reduced-density amorphous InGaZnO4 (ρ = 5.24 g cm⁻³), O atom (bonded to 1 In, 1 Ga and 1 Zn; 2.95 Å from the defect) at an O vacancy holding two H (charge 0; as two H on metals; the missing O was bonded to 2 Ga and 1 Zn; nearest metals Ga at 1.9 Å, Zn at 2.1 Å, Ga at 2.2 Å, In at 3.4 Å and Ga at 3.7 Å) by LAK on r2SCAN geometries (remark: such values missed their lab check; a learned potential made the glass) => quadrupole coupling C_Q of ¹⁷O 4.98 MHz